First-principles data

Compound	System	Method	Remark	Gallium-69 contact hyperfine constant [MHz]	Ga-69 dipolar hyperfine constant A_dip (A∥ = A_iso + 2A_dip) [MHz]
wurtzite GaN	lithium substituting for gallium next to a hydrogen interstitial (Li_Ga–H_i), charge +1, spin 1, about Cs symmetry, nucleus: Ga with 4 N at 1.91 to 1.99 Å and 1 Li at 2.59 Å, 1.99 Å from the atom with the most spin, mean of 2 alike	PBEsol on HSE06 geometries	the isotropic part lacks core polarization	-31.0	0.50